DFT results

- CaRhPtGa2 (space group P4/nmm), (100)-oriented surface, 6.4 Å slab: r²SCAN+rVV10 (remark: doubtful) DOS within ~0.2 eV of E_F 0.354 states/eV per atom
- YRe4Si2 (space group P42/mnm), (001)-oriented surface, 10.3 Å slab: r²SCAN+D3(BJ) DOS within ~0.2 eV of E_F 0.479 states/eV per atom
- Ti4MoN4 (space group I4/m), (100) surface, 13.2 Å film: vdW-DF-cx DOS within ~0.2 eV of E_F 0.451 states/eV per atom
- Pd6Cu5Ge (space group Cmmm), (010)-oriented surface, 12.6 Å slab: r2SCAN DOS within ~0.2 eV of E_F 0.299 states/eV per atom
- La2GaAl2Ge (space group P-6m2): PBEsol DOS within ~0.2 eV of E_F 0.446 states/eV per atom, arithmetic mean of the Voigt and Reuss shear moduli 55.67 GPa, Young's modulus E in the Hill approximation 133.7 GPa, elastic modulus C11 162.8 GPa, elastic modulus C12 46.76 GPa, elastic modulus C13 42.77 GPa
- MgLaNi2P2 (space group P-3m1), (11-20)-oriented surface, 5.9 Å slab: N12 DOS within ~0.2 eV of E_F 0.622 states/eV per atom
- SrAu4ZnIn (space group I-4m2), (100)-oriented surface, 3.5 Å slab: r2SCAN (remark: doubtful) DOS within ~0.2 eV of E_F 0.321 states/eV per atom
- YNbSi (space group I4/mmm), (100) surface, 5.9 Å film: HISS DOS within ~0.2 eV of E_F 0.625 states/eV per atom
- CeNi2P2 (space group I4/mmm): r²SCAN-L DOS within ~0.2 eV of E_F 1.064 states/eV per atom
- ZrAu2Al (space group Fm-3m): PBEsol (remark: doubtful) DOS within ~0.2 eV of E_F 0.346 states/eV per atom
- Ba2Pt6SiAs (space group R-3m), (11-20) surface, 13.4 Å film: rev-vdW-DF2 DOS within ~0.2 eV of E_F 0.338 states/eV per atom
- Pd2Te3 (space group R-3m): r²SCAN+rVV10 DOS within ~0.2 eV of E_F 0.364 states/eV per atom